DFT results

DFT (PBEsol) gives RuCo2Ni (Cm) a total magnetic moment per atom of 0.7 μB per atom.